According to r²SCAN ΔSCF on r²SCAN+rVV10 geometries, a surface O atom (bonded to 2 Al, and to Zr of the adsorbate; accepting an H bond from O; level with the adsorbate-free surface's top heavy atom) beside the adsorbed product of the step O-H* + ZrCp(NMe2)3 → O-Zr(C5H5)(NMe2)2* + HNMe2 on hydroxylated α-Al2O3(0001) slab carrying 15.3 bridging OH groups per square nanometer of surface (adsorbed at an areal density of 0.73/nm²) (remark: its lab check passed, but had no case like this; the product may have lower forms) has an O 1s core-level binding energy (CLBE, from the surface's pre-adsorption vacuum level, aligned to one measured peak) of 533.36 eV, a binding energy offset of the oxygen 1s photoemission peak from the substrate's own peak of -0.88 eV, an O 1s CLS in the initial-state approximation, relative to the substrate peak of -0.57 eV and a final-state (screening) contribution to the O 1s binding energy shift from the substrate line of -0.31 eV.
According to rev-vdW-DF2 on r²SCAN+rVV10 geometries, single Sr atom on freestanding pristine monolayer HfSe2 in the 1T phase (remark: not checked against measurements; may not be converged) has an activation energy for penetration of the sheet from the site where it lands of 4.72 eV.
According to a collision-limit estimate on ωB97M(2)//PBE0-D3(BJ), the gas-phase reaction Nb(SiMe3)Cl4 → NbCl4 + SiMe3 (remark: not checked against measurements) has an upper-bound log10 k(p→∞) at 200 °C, with k in s⁻¹ of 0.8, an upper-bound log10 k(p→∞) at 300 °C, with k in s⁻¹ of 4.0 and an upper-bound log10 k(p→∞) at 400 °C, with k in s⁻¹ of 6.1.
According to r²SCAN, Ta (space group Im-3m) (compressive loading in the [110] direction, uniaxial stress state) has a compressive Cauchy stress at a compressive strain of 11.2% of 12.9 GPa, a compressive Cauchy stress at a compressive strain of 12% of 12.8 GPa, a compressive Cauchy stress at a compressive strain of 12.5% of 12.3 GPa, a compressive Cauchy stress at a compressive strain of 13% of 11.7 GPa and a compressive Cauchy stress at a compressive strain of 14% of 9.64 GPa.
At the dielectric-dependent range-separated hybrid r²SCAN level, Cd on In's site in free-standing monolayer InSe shows a preferred charge state when the Fermi level lies at the middle of the band gap of -1 e, a most positive stable charge state of 1 e and a q_min (stable charge states) of -1 e.
According to HSE06, the point defect Ru_i in C (space group Fd-3m) (each chemical potential set to the energy per atom of the pure element) (remark: a lower state may be missing; a hybrid suits this metal reservoir poorly; not checked against measurements) has a ΔE_f(q = +2) with the Fermi energy at the VBM of 16.00 eV.
At the r²SCAN on r²SCAN+rVV10 geometries level, a C atom (in CH3S; bonded to 3 H and S) of reacted MeSH (split into CH3S (on Zr) and H (on O)) on hydroxyl-covered monoclinic ZrO2(-111) with a bridging OH density of 4.5 × 10¹⁴ cm⁻² (adsorbed at an areal density of 0.75/nm²) (remark: other products may be lower) shows a C Bader charge (ground state) of -0.11 e, a net Bader charge of the core-ionized carbon atom, core-hole charge included of -1.12 e and an increase in the adsorbate's Bader electron population with the core hole (an overestimate of the charge transfer) of 0.19.
According to optB88-vdW//rev-vdW-DF2, the dissociation of MoO2(NH3)Cl2* into MoO2Cl2* and NH3* on Mo/N-terminated β-Mo2N(001) (remark: this method puts whole depositions too far uphill; the program warned about an electronic state) has a ΔE_r (each adsorbed species calculated separately) of -0.16 eV.
At the r²SCAN level, a Ga atom (bonded to 5 O; to 4 O without the defect; 2.21 Å from the defect) at interstitial H (charge -1; as H on metal; nearest metals Zn at 1.6 Å, In at 2.2 Å, Ga at 2.2 Å, Ga at 3.3 Å and Zn at 3.6 Å) in a-In–Ga–Zn–O with cation ratio In:Ga:Zn = 1:2:1 (remark: such values missed their lab check; a learned potential made the glass; usually not the lowest form at this charge; includes a lasting rearrangement of the glass) shows a ⁷¹Ga quadrupolar coupling constant C_Q of -22.5 MHz and a η (EFG) of 0.89.
According to CCSD(T)//ωB97X-D3(BJ), the gas-phase dissociative ionization e⁻ + BHEt → BEt⁺ (rearranged) + H + 2 e⁻ (remark: not checked against measurements) has a 0 K thermochemical threshold energy of 11.73 eV.
At the ωB97M-V/SMD//B3LYP-D4 with no outer waters level, aqueous [ZrCl2(OH)3(H2O)]⁻ (octahedral, singlet) shows a partial charge on Zr from IAO population analysis of 1.53 e, an IAO charge per coordinated Cl (avg.) of -0.63 e, an average IAO charge per hydroxide ligand of -0.47 e, an IAO fragment charge of coordinated H2O of 0.16 e and a max q_IAO(H) of 0.435 e.
According to r²SCAN+rVV10, monoclinic (P21/c) HfO2 with Sn on 6.25% of the cation sites and uncompensated vacancies on 3.12% of the O sites (stress-free, one quasi-random Hf30Sn2O62 cell) has a density ρ of 10.006 g cm⁻³ and an effective IR-active phonon frequency of 337 cm⁻¹.
At the HSE06 ΔSCF on r²SCAN geometries level, the N_O–V_O center in beta-Ga2O3 (space group C2/m) (charge -1, on the O site with 3 Ga at 1.84 to 1.94 Å and the O site with 4 Ga at 1.87 to 2.07 Å, atom: N with 4 Ga at 1.86 to 1.98 Å, part of the defect) (remark: such values missed their lab check) shows a N 1s XPS chemical shift vs. N on the O site (q = -1) of 0.26 eV.
At the r²SCAN+rVV10 level, a polar Pca2_1 Hf0.5Zr0.5O2(001) slab between the N faces of two WN(0001) electrodes shorted together (8 cation planes thick, ordered alloy, NiAs-type WN strained to fit the film, abrupt single-domain model, polarization counted from cubic fluorite, planes counted from the interface that the polarization points away from) (remark: not checked against measurements; the electrode is strained by up to 7.2%; the relaxation didn't fully converge; an electrode reconstructed) shows a mean QTAIM charge of the cations in cation plane 1 of 2.64 e, a mean QTAIM charge of the cations in cation plane 2 of 2.66 e, a mean QTAIM charge of the cations in cation plane 3 of 2.66 e, a mean QTAIM charge of the cations in cation plane 4 of 2.66 e, a mean QTAIM charge of the cations in cation plane 5 of 2.67 e and a mean QTAIM charge of the cations in cation plane 6 of 2.67 e.
According to LDA, yttrium- and gadolinium-doped Pca2_1 Hf0.5Zr0.5O2 with the two dopants on 3.12% and 3.12% of the cation sites respectively and 1.56% of the O sites vacant for charge compensation (no applied stress, random alloy modelled by one Hf15Zr15YGdO63 SQS, single-domain, axis convention: 1 the longest axis, 3 parallel to P on the fluorite-referenced branch) (remark: not checked against measurements) has a stress-form piezoelectric constant (e33) of -1.58 C m⁻², a stress-form piezoelectric constant (e31) of -0.94 C m⁻², a stress-form piezoelectric constant (e32) of -1.51 C m⁻², a stress-form piezoelectric constant (e15) of -0.11 C m⁻² and a stress-form piezoelectric constant (e24) of 0.71 C m⁻².
At the r²SCAN+rVV10 level, a surface Zn atom (bonded to 3 O, and to O of the adsorbate; 1.3 Å below the adsorbate-free surface's top heavy atom) beside intact adsorbed MeOH on hydroxylated wurtzite ZnO(0001) surface with 5.6 OH per nm² in bridge sites (adsorbed at an areal density of 0.92/nm²) (remark: the slab has an unscreened polarization field; a bond of the surface opens) shows a minimum bond distance r_min(Zn–O) of 1.96 Å, a max. Zn-O bond distance of 1.98 Å and a length of the Zn-O bond to the adsorbed species of 2.04 Å.
According to HSE06, the V_O–V_O center in quartz (SiO2) (space group P3221) (lowest-energy configuration for each charge state) (remark: not checked against measurements) has a minimum principal component of the elastic dipole tensor for q = 0 (positive = expansive) of -12.4 eV, a median of the three elastic dipole tensor eigenvalues for the defect with charge 0 (positive when the crystal tends to expand) of -3.7 eV and a highest principal component of the elastic dipole tensor, P_max (charge state 0, positive for expansion of the host) of -0.6 eV.
According to PBEsol, diffusion of the pair of substitutional Cu and a vacancy on N sites along the Σ5 (310)[001] symmetric tilt grain boundary in rock-salt TiN (remark: not checked against measurements) has a segregation energy relative to the same defect in bulk TiN (negative = favourable) of -4.42 eV.
According to rev-vdW-DF2, Sn_S in free-standing monolayer penta-PdS2 has a preferred charge state when the Fermi level lies at the middle of the band gap of 0.00 e.
At the harmonic transition-state theory on RPBE//rev-vdW-DF2 level, the reaction CHCC* → CH* + C2* on W(110) shows a log10(k_1/s⁻¹), forward step, T = 200 °C of 9.8, a log10(k_1/s⁻¹), forward step, T = 300 °C of 10.4, a log10(k_1/s⁻¹), forward step, T = 400 °C of 10.8 and a log10 of the reverse reaction rate per site in s⁻¹ at unit coverages and 300 °C of -1.4.
According to r²SCAN+rVV10, Al/Ta co-doped tetragonal ZrO2 (P42/nmc) with 6.25% Al and 6.25% Ta on the cation sites (on a (001) polar-phase template at +2% epitaxial strain, in its own energetically favored orientation, one Zr28Al2Ta2O64 quasirandom configuration) (remark: not checked against measurements; the tetragonal cell is distorted, and is tetragonal only on average) has a smallest of the three pseudocubic lattice parameters of 5.028 Å, an intermediate pseudocubic lattice parameter of 5.120 Å and a long-axis lattice parameter of the pseudocubic cell of 5.378 Å.
According to rev-vdW-DF2, dissociation of adsorbed BHOC(CH3)(CHC(CH3)(O)) into acac* and BH* on Mo(321) (acac: acetylacetonate) (remark: this method missed its lab check) has an activation barrier relative to the adsorbed reactant of 0.38 eV.
At the r²SCAN-D4//ωB97X-D3(BJ) level, gaseous SiH2(iBu) (name: dihydrido(isobutyl)silicon) (remark: not checked against measurements) shows a VIE of 8.00 eV, an adiabatic ionization energy of 6.82 eV, an EA (vertical) of 0.50 eV and a vertical photodetachment energy of the anion of 1.58 eV.
At the transition-state theory on rev-vdW-DF2//r²SCAN+rVV10 level, the reaction [C4H9S]* + Zr(NMe2)4 → NMe2* + [C4H9S]Zr(NMe2)3* (Zr(NMe2)4 = tetrakis(dimethylamido)zirconium) at a full inhibitor layer of butanethiol (bound by BuSH → C4H9S* + ½ H2; 6.1 per nm²) on bare copper(111) (A = 1.48 nm², P = 10 Pa) (remark: not checked against measurements; a higher saddle may lie on the way; a product has no bond to the surface, and might desorb; a surface atom is drawn up, over an unknown barrier; an inhibitor lifts off the surface, over an unknown barrier; from a constrained structure, not a true saddle; the product can fall back, so it assumes a further step that takes 1 s; with estimated vibrations) shows a log10 of the site-normalized net reaction rate in s⁻¹ at 150 °C, with competing channels neglected of -41.3, a log10 of the site-normalized net reaction rate in s⁻¹ at 250 °C, with competing channels neglected of -36.7 and a log10 of the site-normalized net reaction rate in s⁻¹ at 350 °C, with competing channels neglected of -33.6.
According to r²SCAN, heavily aluminum-doped ZnO (P63mc, 6.25% of the zinc replaced, 2.6×10²¹ dopant atoms/cm³) (periodic charge-neutral doping, pristine r2SCAN lattice constants, SOC not included) (remark: not checked against measurements) has a height of the Fermi level above the conduction band bottom of 1.734 eV.
According to HSE06 on r²SCAN geometries, an O atom (bonded to 4 In; 2.60 Å from the defect) at interstitial H (charge -1; as H on metal; nearest metals In at 1.8 Å, In at 2.0 Å, In at 2.2 Å, In at 3.0 Å and In at 3.4 Å) in am-In2O3 (remark: such values missed their lab check; a learned potential made the glass; usually not the lowest form at this charge; includes a lasting rearrangement of the glass) has a ¹⁷O NMR quadrupolar coupling parameter C_Q of -1.35 MHz.
At the DLPNO-CCSD(T)/CBS//B3LYP-D4 plus ωB97M-V/SMD solvation level, the oxidation of the Ge–Si bond in the SiGe cluster model Ge(SiH3)(OH)2-SiH3 by HO2⁻ in water (with 3 more explicit water molecules and 1 mol dm⁻³ etchant, oxidation in more than one step, not the most favourable route found) (remark: this method missed its lab check; ωB97M-V's barriers for Ge and SiGe are far above those from measured etch rates) shows a free energy of activation ΔG_act (25 °C, max. rise from reactants or any prior minimum) of 28.2 kJ mol⁻¹.
At the r²SCAN+rVV10 level, the removal of one surface atom as InH2(g) on initially bare InP(110), after adsorbing 12.2 H per nm² (1.47 nm² cell) (remark: not checked against measurements; a rebuilt layer, which a real surface needn't reach; an upper bound) shows a lowest removal energy found among the sites, with any ligands supplied by the surface of 3.85 eV.
According to PBE0-D3(BJ)//ωB97X-D3(BJ), the gas-phase ion-pair formation e⁻ + Cu(OMe)2 → Cu(OMe)⁻ + OCH3⁺ (rearranged) + e⁻ (remark: not checked against measurements; the double hybrid and the other functionals disagree) has a 0 K thermochemical threshold energy of 8.86 eV.
According to r²SCAN + Boltzmann transport, hexagonal MoP (remark: this method missed its lab check) has an EMFP at 295 K, ∥ a (ρλ product / phonon-limited resistivity) of 10.6 nm, an EMFP at 295 K, ∥ c (ρλ product / phonon-limited resistivity) of 10.2 nm, an electron mean free path along [100], weighted by contribution to the current, at 295 K of 10.9 nm and a current-weighted electron mean free path along the c axis at 295 K of 10.9 nm.
At the rev-vdW-DF2 level, the step NH3* + Cl* → NH2* + HCl* on NbSi2(10-12) with Si termination (remark: this method missed its lab check) shows an activation energy relative to the separately adsorbed reactants of 1.38 eV.
According to scalar-relativistic r²SCAN, a free pair of neutral zinc and mercury atoms (energetically lowest electronic state obtained) has an energy gap between the two lowest electronic configurations found at 1.5 Å of 0.48 eV and an energy gap between the two lowest electronic configurations found at 1.6 Å of 0.75 eV.